DFT results

An O vacancy in anatase (titanium dioxide) (most favourable atomic arrangement for each defect charge) was studied in HSE06 hybrid DFT (remark: it may have changed its form; not checked against measurements), where its formation energy relative to the unstrained crystal at -1.5% hydrostatic volume strain, charge +2, Fermi energy at the valence band edge equals 143 meV and its formation energy at -2% (001) biaxial strain relative to the unstrained crystal, charge state +2, Fermi level at the valence band maximum equals -54 meV. the gas-phase reaction [GaBr]2 → 2 GaBr was studied in a collision-limit estimate on ωB97M-V//PBE0-D3(BJ) (remark: not checked against measurements), where its upper-bound log10 k(p→∞) at 200 °C, with k in s⁻¹ equals 9.6, its upper-bound log10 k(p→∞) at 300 °C, with k in s⁻¹ equals 10.7 and its upper-bound log10 k(p→∞) at 400 °C, with k in s⁻¹ equals 11.6. CCHCHCHCH(C)O(a) → CCHCCHCH(C)O(a) + H(a) on the Ru(10-15) facet was studied in rev-vdW-DF2 (remark: this method missed its lab check), where its transition-state energy relative to the adsorbed reactant equals 1.27 eV. Within transition-state theory on HSE06-D3(BJ)//r2SCAN+rVV10, the reaction O-SiPh(OMe)2* + H2O + H2O → O-SiPh(OH)(OMe)* + MeOH + H2O (co-reactant's ligand exchange; following O-H* + SiPh(OMe)3 → O-SiPh(OMe)2* + MeOH; the grafted Si is bonded to one O of the surface) on α-cristobalite SiO2(101) surface with a single-silanol density of 4.9 nm⁻² (1.63 nm² surface cell) (remark: r2SCAN+rVV10 missed its lab check on barriers; a higher saddle may lie on the way; the products lie above the transition state) is found to have a lg(k/s⁻¹), adsorbed state → TS, at 100 °C of -6.5, a lg(k/s⁻¹), adsorbed state → TS, at 200 °C of -2.8, a lg(k/s⁻¹), adsorbed state → TS, at 300 °C of -0.3 and a lg(k/s⁻¹), adsorbed state → TS, at 400 °C of 1.4. Within r2SCAN (VASP), Nb on Sc's site at the coherent twin boundary on (111) in Al3Sc (Pm-3m) (a mirror twin, relative to its site in the bulk) (remark: not checked against measurements; the reference site may not be converged) is found to have an E_seg (0.0 Å from the fault midplane, coordinated by 12 Al) of 0.114 eV, an E_seg (2.3 Å from the fault midplane, coordinated by 12 Al) of 0.007 eV and an E_seg (4.7 Å from the fault midplane, coordinated by 12 Al) of 0.054 eV. An In atom (bonded to 6 O; 3.85 Å from the defect) at interstitial H (charge +1; as a hydroxyl; nearest metals Zn at 2.6 Å, Ga at 2.7 Å, In at 2.7 Å, Zn at 2.7 Å and Zn at 2.8 Å) in amorphous InGaZnO4 quenched at 270 K/ps was studied in LAK on r2SCAN geometries (remark: such values missed their lab check, which had only other elements; a learned potential made the glass; the sign means little, as η is near 1), where its C_Q(¹¹⁵In) equals 146 MHz. Within transition-state theory on ωB97M-V//r2SCAN+rVV10, the reaction O-H* + Hf(MeCp)2Me(OMe) → O-Hf(MeCp)2(OMe)* + CH4 (Hf(MeCp)2Me(OMe) = methoxo(methyl)bis(methylcyclopentadienyl)hafnium) at a full inhibitor layer of trimethoxy(propyl)silane (bound by Si(nPr)(OMe)3 + H* → SiC5H13O2* + CH4O; 2.5 per nm²), less one molecule per cell, on amorphous HfO2 with 6.7 OH/nm² (cell footprint 1.19 nm², gas pressure set to 10 Pa) (remark: not checked against measurements; a spectator ligand has slipped on or left its metal; one patch of a glass that a learned potential made; with estimated vibrations) is found to have a log₁₀ of the net reaction rate per surface site (s⁻¹) at 150 °C, side reactions ignored of -15.8, a log₁₀ of the net reaction rate per surface site (s⁻¹) at 250 °C, side reactions ignored of -13.7 and a log₁₀ of the net reaction rate per surface site (s⁻¹) at 350 °C, side reactions ignored of -12.3. Within rev-vdW-DF2, splitting of CH3C* into CH3* and C* on Al-terminated θ-CuAl2(001) (remark: this method missed its lab check) is found to have a transition-state energy relative to the adsorbed reactant of 2.00 eV. Within HSE06 ΔSCF on r2SCAN geometries, a W atom occupying a Ga lattice site in monoclinic gallium oxide (charge +3, on the Ga site with 6 O at 1.94 to 2.07 Å, atom: O with 1 W at 1.86 Å and 2 Ga at 1.94 to 2.19 Å, 1.9 Å from the defect) (remark: such values missed their lab check) is found to have an O 1s binding energy shift with respect to the corresponding site in the pristine bulk of 2.32 eV and an O 1s XPS chemical shift vs. the mean of all oxygen sites in the defect-free crystal of 2.09 eV. A surface Al atom (bonded to 5 O, and to O of the adsorbate; 1.8 Å below the adsorbate-free surface's top heavy atom) beside intact adsorbed Ti(OMe)4 on amorphous Al2O3 with 7.2 OH groups/nm² (at a coverage of 0.90/nm²) was studied in r2SCAN ΔSCF on r2SCAN+rVV10 geometries (remark: its lab check passed, but had no case like this; one small patch, and a learned potential made the glass; the surface is metastable, as it has a lower form; its calibration, in a metal, may not carry over), where its binding energy E_b of the aluminum 2p3/2 level with respect to the vacuum level of the surface without adsorbates (calibrated to one measured line) equals 79.97 eV. the gas-phase dissociative electron attachment e⁻ + TaCl4(dmae) → TaCl4⁻ + dmae (dmae: 2-dimethylaminoethoxo) was studied in B2GP-PLYP-D3(BJ)//ωB97X-D3(BJ) (remark: not checked against measurements; the double hybrid and the other functionals disagree; a ground state's spin is unsure), where its thermodynamic threshold energy at 0 K equals 3.57 eV. Within optB88-vdW//rev-vdW-DF2, the reaction O3* → O2* + O* on Ir(111) precovered with 1.2 (MeCp) per nm² (1.61 nm² cell) (remark: the same calculation in rev-vdW-DF2 missed its lab check on clean surfaces' barriers; no saddle, as the path falls straight to the products; the top lies below the separated reactants or products) is found to have a ΔE from the separately adsorbed products to the top of the proposed path of 2.10 eV and an energy of the highest point on the proposed path relative to the gas-phase reactant of -3.03 eV. gaseous VH2⁻ (quintet, anion of: vanadium dihydride) was studied in B2GP-PLYP-D3(BJ)//ωB97X-D3(BJ), where its ΔE(quintet → triplet) excluding zero-point energy equals 0.60 eV. Within r2SCAN+rVV10, Hf0.5Zr0.5O2:Si (polar orthorhombic, Pca2_1) with Si on 3.12% of cation sites and 1.56% of O sites vacant, the vacancies uncompensated (zero stress, single Zr16Hf15SiO63 SQS, homogeneous polarization switching via the tetragonal phase) (remark: not checked against measurements) is found to have a ΔE_sw (switching barrier) of 39.0 meV per formula unit, a total energy change on polarization reversal with the dopant configuration frozen of 13.7 meV per formula unit and a P_s = ΔP/2 along the c axis of 49.5 μC/cm². Within optB88-vdW//rev-vdW-DF2, adsorbed layer of C atoms on Al/Ni-terminated NiAl(110) (surface cell area 0.94 nm²) (remark: not checked against measurements) is found to have a ΔE_f per adsorbate at 1.1 nm^-2 vs. CH4(g) and H2(g), mean of 2.00 eV and a ΔE_f per adsorbate at 4.3 nm^-2 vs. CH4(g) and H2(g), mean of 2.47 eV. Within transition-state theory on r2SCAN+rVV10, the reaction O-[C4H12NSi]* + Hf(NMe2)4 → O-Hf(NMe2)3* + [C4H12NSi]NMe2 (Hf(NMe2)4 = tetrakis(dimethylamido)hafnium) at a full inhibitor layer of bis(dimethylamino)dimethylsilane (bound by SiMe2(NMe2)2 + H* → SiC4H12N* + C2H7N; 1.4 per nm²), less one molecule per cell, on Cu2O(100) slab with 5.6 bridge-bonded OH per nm² (native Cu oxide model) (cell footprint 1.43 nm², gas pressure set to 10 Pa) (remark: not checked against measurements; with estimated vibrations) is found to have a log10 of the forward prefactor in s⁻¹ at 250 °C, with the adsorbed state as the initial state of 13.1 and a lg(k/s⁻¹) for the reaction starting from the adsorbed state, 250 °C of -4.6. Within r2SCAN meta-GGA, Ag at the Σ11 (332)[1-10] symmetric tilt grain boundary in fcc Cu (one solute atom per 1.20 nm²) (remark: not checked against measurements) is found to have a surface segregation energy from a substitutional site in bulk Cu, solute at its most stable site on either fracture surface (negative if bound) of -0.76 eV. Within ωB97M(2)//PBE0-D3(BJ), gaseous [CoBr2]2 (remark: a ground state's spin is unsure) is found to have an energy of the septet relative to the singlet of 4.0 kJ/mol. Within ωB97M-V/SMD//B3LYP-D4, the aqueous cleavage of the In-O bond of In(OH)F(H2O)-OIn(OH)2(H2O) (a cluster model of In2O3) by HCl (3 further explicit waters, etchant at 1 mol/L, its parts already together, an alternative to the lowest path found, a path on which the metal first binds the new group) (remark: this method missed its lab check; the metal has fewer neighbors than in many solids, so may react far more easily than its film; the metal may hold too few waters; ωB97M-V's barriers on metals are below measured ones; forms with a further bridge, which can be much lower, were left out) is found to have a Gibbs free energy barrier at 25 °C (largest rise from the reactants or any preceding minimum) of 48.0 kJ/mol. Within HSE06 hybrid DFT, hcp Re (P63/mmc) (r2SCAN structure) (remark: the lattice has imaginary phonons at 295 K in one or more functionals) is found to have an average Fermi velocity of 8.04 ×10⁵ m/s. w-AlN:Sc with Sc at 8.33% of cation sites ((0001) film, +3% biaxial strain, Al44Sc4N48 SQS cell, homogeneous polarization switching via the h-BN-like structure) was studied in GGA-PBEsol (remark: not checked against measurements), where its ΔE_sw (switching barrier) equals 136.8 meV per formula unit and its total energy change on polarization reversal with the dopant configuration frozen equals 0.0 meV per formula unit. Within r2SCAN meta-GGA, a N interstitial in β-silicon nitride (charge +1, C1 symmetry, local vibrational mode: the 2nd highest of 2, mainly a stretch of Si-N, in a phonon gap) (remark: the structure may be metastable in r2SCAN; may lie within the host's longitudinal optical band) is found to have a kinetic energy distribution (KED) fraction for the N atom in the defect of 0.52, a mode KE fraction on one Si (1.77 Å from defect N) of 0.15, a squared amplitude of the normalized mass-weighted eigenvector on one N atom at a distance of 1.25 Å from the defect N of 0.13, a mode KE fraction on one Si (1.84 Å from defect N) of 0.04 and an angle of the mode eigenvector to the crystallographic c axis at the defect's nitrogen atom of 86 degrees. Within rev-vdW-DF2, adsorbed CHCHCHCH on Si-terminated C54-TiSi2(111) (remark: this method missed its lab check) is found to have a formation energy relative to CH4(g) and H2(g) of 4.20 eV. Within r2SCAN meta-GGA, an Cu atom inserted into amorphous Ru50Ta50 (inserted into the largest voids, then relaxed, average over sites) (remark: a learned potential made the glass) is found to have a q_Bader(Cu) at the energy minimum of -0.52 e, a Bader atomic volume of Cu in the relaxed resting position of 12.5 Å³, a magnetic moment of Cu at rest of 0.0 μ_B and a distance from Cu to its nearest neighbor at rest of 2.43 angstrom. Ni on Si's site paired with one Si vacancy in NiSi (Pnma) was studied in RPBE (remark: the same calculation in r2SCAN missed its lab check on diffusion in compounds; its lowest form is Ni vacancy plus 2 × Ni on Si's site), where its migration barrier along b equals 0.58 eV, its activation energy Q for diffusion ∥ b, defect formation energy plus migration barrier, stoichiometric compound at 300 °C equals 3.49 eV and its saddle-point energy relative to the unreconstructed defect, along b equals 0.51 eV. Within ωB97X-D3(BJ), the gas-phase ligand-exchange TS for InF3 + Si2H6 → InHF2 + SiH3SiH2F (singlet PES) is found to have an absolute value of the imaginary frequency of 181 cm^-1, an indium–silicon interatomic distance for the additional bond joining the reactants of 2.95 angstrom, a MBO of the extra In–Si bond between the two reactants of 0.19 and a Hirshfeld group charge Q of the atoms originating from the first reactant of -0.08 e. Ta(HCl)(NH2)Cl2 adsorbed on the N termination of epsilon-TaN(10-11) was studied in rev-vdW-DF2 (remark: some starts fell apart, so it may be short-lived), where its closest Ta(ads)–N(surf) contact equals 2.20 angstrom, its shortest bond from adsorbate Ta to surface Ta equals 2.81 angstrom, its closest Cl(ads)–Ta(surf) contact equals 2.53 angstrom, its closest N(ads)–Ta(surf) contact equals 2.22 angstrom, its maximum Ta–Cl bond distance in the adsorbate equals 2.62 angstrom and its r(Cl–H) within the adsorbate equals 1.32 angstrom. SiOC(CH3)(CHC(CH3)(O)) adsorbed on Co/Si-terminated CoSi(100) was studied in rev-vdW-DF2 (remark: some starts fell apart, so it may be short-lived), where its closest C(ads)–Co(surf) contact equals 2.10 angstrom, its closest O(ads)–Si(surf) contact equals 1.72 angstrom, its closest Si(ads)–Co(surf) contact equals 2.30 angstrom, its shortest bond from adsorbate Si to surface Si equals 2.52 angstrom, its d_max(C-C) within the adsorbate equals 1.51 angstrom and its maximum C–O bond distance in the adsorbate equals 1.40 angstrom. the reaction CH3NH* → CH3* + NH* on Mo(111) was studied in rev-vdW-DF2 (remark: this method missed its lab check), where its transition-state energy relative to the adsorbed reactant equals 1.55 eV. H2 adsorbed on a full inhibitor layer of bis(dimethylamino)dimethylsilane (bound by SiMe2(NMe2)2 → SiC6H17N2* + ½ H2; 0.7 per nm²) on pristine Co(0001) (cell footprint 1.47 nm², gas pressure set to 10 Pa) was studied in transition-state theory on optB88-vdW//r2SCAN+rVV10 (remark: r2SCAN+rVV10 missed its lab check on layers' densities and losses; includes a rearrangement of the surface), where its log10 θ_mol,eq (fractional, non-reactive) at 250 °C equals -9.7. Within RPBE on r2SCAN+rVV10 geometries, single Ta atom on free-standing monolayer 1H-MoSe2 with a V_MoSe6 vacancy complex (one Mo and its six Se neighbours missing) (remark: not checked against measurements; the empty opening is metastable; leaving the opening costs more) is found to have a through-sheet diffusion barrier from where the atom lands of 0.94 eV. the equilibrium in water between reactants [VO2(OH)2]⁻ + C2H2O4 and products [VO2(C2O4)(H2O)]⁻ + H2O (ligand, in any protonation state: oxalate) was studied in DLPNO-CCSD(T)/CBS//B3LYP-D4 plus ωB97M-V/SMD solvation with no outer waters (remark: not checked against measurements, and ωB97M-V/SMD's mean absolute error on binding constants is 8.1 log units; a large T1 diagnostic), where its log K at 25 °C equals 10.0.